[rev-vdW-DF2//r2SCAN+rVV10] otherwise H-terminated InN(0001), reaction GaCl3(g) + NH2* → NH(GaCl2)* + HCl(g) (exchange with a surface group; the two bonds swap partners) at a surface In atom, 75% H coverage of the top-layer atoms, H bonded to a neighbouring In, lateral cell area 1.30 nm² (remark: not checked against measurements; other bonds change too; the surface rearranged as it relaxed): net reaction energy including product desorption, from separated reactants to separated products = -0.08 eV, reaction energy from separated reactants to adsorbed products, before desorption = -0.30 eV, desorption energy of the volatile product = 0.22 eV
[ωB97M-V//ωB97X-D3(BJ)] the gas-phase oxidative addition Rh(Me-amd)(CO)2 + HF → RhH(Me-amd)F(CO)2, Me-amd: N,N'-dimethylacetamidinate (remark: this method missed its lab check on transition metals' reaction enthalpies; a species has a lower, rearranged form): Δ_rH(298 K) = 53.0 kJ/mol, reaction free energy ΔG at 100 °C and 1 bar = 107.3 kJ/mol, reaction free energy ΔG at 200 °C and 1 bar = 121.8 kJ/mol, reaction free energy ΔG at 300 °C and 1 bar = 136.2 kJ/mol, reaction free energy ΔG at 400 °C and 1 bar = 150.5 kJ/mol
[HSE06 on r2SCAN geometries] amorphous indium zinc oxide with an atomic In:Zn ratio of 1:5, Zn atom (neighbours O at 1.83, 1.86 and 1.95 Å; nearest metal Zn at 2.95 Å; 2.75 Å from the defect) at interstitial H (charge +1; as a hydroxyl; nearest metals Zn at 2.2 Å, Zn at 2.3 Å, Zn at 2.5 Å, Zn at 2.8 Å and Zn at 2.9 Å) (remark: such values missed their lab check; a learned potential made the glass): ⁶⁷Zn quadrupolar coupling constant C_Q = 58.8 MHz, EFG asymmetry parameter η = 0.42
[r2SCAN+rVV10] ZrO₂:La,Cl (antipolar Pbca, La = 3.12% of cations, Cl = 1.56% of anions), no applied stress, one SQS realization with cell contents Zr₃₁LaO₆₃Cl: La effective coordination number = 7.0, mean bond length around La = 2.408 Å, Zr effective coordination number = 6.7, mean bond length around Zr = 2.153 Å, O effective coordination number = 3.4, mean bond length around O = 2.153 Å
[DD-r2SCAN] cubic Y2O3 [Ia-3], Cl on O's site, net spin 1 μB at charge 0 and 2 μB at charge -1: E(0/-1) - E_VBM = 5.89 eV, E_CBM - E(0/-1) = 0.93 eV
[rev-vdW-DF2] single Mg-for-Ti substitution 4.2 Å deep in the Si-terminated C49-TiSi₂(021) slab, axes labelled so that a < c < b (remark: this method missed its lab check on pure metals; the real surface would probably be partly covered by its own adatoms): formation energy of substitutional Mg on the Ti site (referenced to the elemental solids) = 2.91 eV, segregation energy ΔE_seg referenced to a like site 4.5 Å beneath the surface (negative values favour this site) = 0.07 eV
[r2SCAN+rVV10] a-SiO₂ terminated by OH at an areal density of 4.1 nm⁻², band of the Si-O stretch of O bonded to Hf and Si (one mode per cell) at the reacting site before the step O-H* + (O)2Hf(NEtMe)2* → (O)3Hf(NEtMe)* + HNEtMe (earlier: Hf(NEtMe)4 binds at O-H and loses NEtMe as HNEtMe, then the grafted group loses NEtMe as HNEtMe to another O-H), cell area 1.5 nm² (remark: such values missed their lab check in r2SCAN+rVV10; one small patch, and a learned potential made the glass): harmonic frequency = 963 cm^-1, harmonic frequency ω of the deuterated analog (D for H) = 969 cm^-1
[transition-state theory on r2SCAN+rVV10 with PBEsol's prefactor] single Hf atom adsorbed at a close-packed step of Nb(110) (remark: this method missed its lab check on barriers; the program warned about an electronic state; the slab's magnetism may be an artefact): rate constant k(25 °C) per path for terrace hops = 2e+08 s⁻¹, rate constant k(100 °C) per path for terrace hops = 1.1e+09 s⁻¹, rate constant k(250 °C) per path for terrace hops = 7.8e+09 s⁻¹, rate constant k(400 °C) per path for terrace hops = 2.3e+10 s⁻¹